DFT results

MoReS4 [C2/m, #12] by r2SCAN+rVV10 (remark: doubtful: it includes the strain energy of another functional's geometry) → heat of formation -0.73 eV atom⁻¹
ordered Sn0.2Si0.3Ge0.5 [C2, #5], carbon substituting for germanium (C_Ge) (site 2 of 3), dopant: C, 6.67% by WC → calculated largest gap near E_F 0.321 eV, calculated electronic gap between occupied and empty levels 0.321 eV
BiIn2SbTe6 [Cm, #8], cadmium substituting for indium (Cd_In) (site 2 of 2), substituted fraction x = 1/6 by PBE+D3(BJ) → lattice parameter a 7.464 Å, cell length b 4.288 Å, length of lattice vector c 19.57 Å, average distance from the dopant site to its 6 nearest neighbors 3.007 Å, atomic volume change ΔΩ/Ω_0 -1.070 %
WSSe [Cm], sheet, 1 layer by rev-vdW-DF2 (remark: doubtful) → conduction band minimum below the vacuum level 3.77 eV
R8 Si (10-11) surface [R-3, #148], hydrogen-terminated film, 15.0 Å thick by WC → ionization potential (IP) 4.15 eV
ordered Mg0.75Zn0.25O [Pm-3m, #221], aluminum substituting for zinc (Al_Zn), substituted fraction x = 1/4 by MACE-MPA-0 (machine-learned potential) → substitution energy E_sub -1.61 eV
ordered SrZr0.5Ti0.5O3 [Fm-3m, #225] by DFT-HSE06 (remark: doubtful: it includes the strain energy of another functional's geometry) → mixing energy relative to SrTiO3 and SrZrO3 in the Pm-3m structure 0.108 meV per atom
CoSbS [P2_13, #198], phosphorus substituting for sulfur (P_S), substituted fraction x = 1/8 by rSCAN (remark: doubtful: it includes the strain energy of another functional's geometry) → substitution energy E_sub 1.00 eV
ordered Cd0.2Zn0.8S0.8Te0.1Se0.1 [Pm, #6] by DFT-PBEsol → volume 21.4 Å³/atom
ordered In0.5Ga0.5AlO3 [R3, #146] by DFT (LDA) (remark: doubtful: it includes the strain energy of another functional's geometry) → mixing energy relative to GaAlO3 and InAlO3 in the R3c structure 16.97 meV per atom
TiTaNbC3 [Imm2], (010) surface, 4.4 Å film by DFT-r2SCAN (remark: doubtful: it includes the strain energy of another functional's geometry) → surface energy γ 1.83 J/m2
Al2BAs3 (11-20) surface [P3m1, #156], 3.8-Å-thick slab by PET-OMat-S (machine-learned potential) → surface energy γ 0.43 J/m2
ordered HfS0.5Se0.5Te [P3m1, #156], phosphorus substituting for sulfur (P_S), substituted fraction x = 1/4 by optB88-vdW → mean density of states in a window of roughly ±0.4 eV centred on E_F 0.200 states/eV per atom
Al2NP [R3m, #160], neutral phosphorus on the aluminum site (P_Al) (4-fold site), 28-atom supercell, elemental reference states by DFT-r2SCAN → ΔE_f 2.57 eV
rhombohedral LaAlO3 [R-3c], Zr substituting for La, 1 in 8 by DFT-r2SCAN (remark: doubtful: it includes the strain energy of another functional's geometry) → substitution energy E_sub 3.38 eV
K2SeS2 [Cmc2_1, #36] by DFT-PBEsol → conduction-band effective mass 0.59 mₑ
wurtzite GaP [P6_3mc, #186], cadmium substituting for gallium (Cd_Ga), dopant: Cd, 25% by DFT-PBEsol → lattice parameter a 3.832 Å, length of lattice vector c 6.592 Å, average distance from the dopant site to its 4 nearest neighbors 2.518 Å, atomic volume change ΔΩ/Ω_0 4.445 %
D022 VAl3 (100) surface, 3.7-Å-thick slab by DFT-PBEsol → mean density of states in a window of roughly ±0.2 eV centred on E_F 0.793 states/eV per atom, spin polarisation in the vicinity of the Fermi level -8.34 %, highest spin moment of any atom 1.240 μ_B
pyrite-type RhTe2 (001) surface, 6.4-Å-thick slab by DFT-r2SCAN → calculated VBM–CBM gap 0.00 eV [observed: bulk RhTe2 (pyrite type, Pa-3): band gap = 0 eV (a metal, no gap)]
Zr2NiP (010) surface [P2_1/m, #11], 7.3-Å-thick slab by DFT (LDA) → mean density of states in a window of roughly ±0.2 eV centred on E_F 0.928 states/eV per atom
ordered In0.5Ga0.5As [R3m, #160], neutral arsenic on the indium site (As_In) (site 2 of 2), 32-atom supercell, elemental reference states by DFT-r2SCAN (remark: doubtful: it includes the strain energy of another functional's geometry) → ΔE_f 1.96 eV
ScInGa2N4 [P2/m] by SevenNet-0 (machine-learned potential) → volume 11.2 Å³/atom
TaW2 (001) surface [Fmmm, #69], 13.5-Å-thick slab by PET-OMat-S (machine-learned potential) → surface energy γ 3.20 J/m2
TaMoS2Te2 [P-6m2, #187], neutral vacant molybdenum site (Va_Mo), 24-site supercell by DFT-PBE → mean density of states in a window of roughly ±0.4 eV centred on E_F 0.841 states/eV per atom